Calculated properties

r2SCAN ΔSCF on r2SCAN+rVV10 geometries predicts that a surface Si atom (bonded to 4 Ni and Si, and to Ti of the adsorbate; 0.1 Å below the adsorbate-free surface's top heavy atom) beside reacted TiBr4 (split into Br3Ti (on Ni and Si) and Br (on Si)) on bare NiSi(010), in the setting Pnma, whose b is the shortest axis (coverage 0.89 per nm²) (remark: its lab check passed, but had no case like this; the thin slab distorts; the surface is metastable, as it has a lower form; other products may be lower) has a BE(Si 2p3/2) relative to the Fermi edge with single-line experimental calibration of 99.03 eV, a binding energy offset of the silicon 2p3/2 photoemission peak from the substrate's own peak of -0.54 eV, a ΔBE_initial(Si 2p3/2) vs. substrate peak of -0.48 eV and a Si 2p3/2 core-level shift from the substrate line (final-state part only) of -0.06 eV.
r2SCAN ΔSCF on r2SCAN+rVV10 geometries gives a surface Si atom (bonded to Si and Ge, and to 2 O of the adsorbate; 0.8 Å below the adsorbate-free surface's top heavy atom) beside reacted O2 (split into O (on Si) and O (on Ge and Si)) on uncovered (100) face of Si0.5Ge0.5, reconstructed into asymmetric dimers with primitive (2×2) periodicity (adsorbed at an areal density of 0.82/nm²) (remark: one random arrangement of the alloy; other products may be lower) a Si 2p3/2 binding energy (referenced to the vacuum level of the adsorbate-free surface, calibrated to one measured line) of 105.60 eV, a binding energy offset of the silicon 2p3/2 photoemission peak from the substrate's own peak of 1.39 eV, a ΔBE_initial(Si 2p3/2) vs. substrate peak of 0.85 eV and a Si 2p3/2 core-level shift from the substrate line (final-state part only) of 0.54 eV.
r2SCAN ΔSCF on r2SCAN+rVV10 geometries gives a Si atom (in SiH3; bonded to 3 H, and to O of the surface) of the adsorbed product of the step O-H* + SiH3(NiPr2) → O-SiH3* + HNiPr2 on 4H-SiC(0001), with one OH on each top Si atom (coverage 1.02 per nm²) (remark: its lab check passed, but had no case like this; an idealized termination; the product may have lower forms) a Si 2p3/2 binding energy (referenced to the vacuum level of the adsorbate-free surface, calibrated to one measured line) of 106.30 eV, a binding energy offset of the silicon 2p3/2 photoemission peak from the substrate's own peak of 0.97 eV, a ΔBE_initial(Si 2p3/2) vs. substrate peak of -0.40 eV and a Si 2p3/2 core-level shift from the substrate line (final-state part only) of 1.37 eV.
PBEsol ΔSCF on r2SCAN+rVV10 geometries gives a Si atom (in C4H13N2OSi; bonded to O and 2 N, and to O of the surface) of the adsorbed product of the step O-SiH(NMe2)2* + H2O2 → O-Si(NMe2)2(OH)* + H2O (earlier: SiH(NMe2)3 binds at O-H and loses NMe2 as HNMe2) on α-cristobalite SiO2(101) with 4.9 single silanols per nm² (coverage 0.61 per nm²) (remark: its lab check passed, but had no case like this; the product may have lower forms) a Si 2p3/2 binding energy (referenced to the vacuum level of the adsorbate-free surface, calibrated to one measured line) of 107.60 eV and a binding energy offset of the silicon 2p3/2 photoemission peak from the substrate's own peak of -0.80 eV.
r2SCAN ΔSCF on r2SCAN+rVV10 geometries predicts that a Si atom (in Cl3Si; bonded to 3 Cl, and to O of the surface) of reacted SiCl4 (split into Cl3Si (on Hf and O) and Cl (on Hf)) on pristine monoclinic HfO2(001) (adsorbed at an areal density of 0.95/nm²) (remark: its lab check passed, but had no case like this; the surface is metastable, as it has a lower form; includes a rearrangement of the slab; other products may be lower) has a Si 2p3/2 binding energy (referenced to the vacuum level of the adsorbate-free surface, calibrated to one measured line) of 109.13 eV.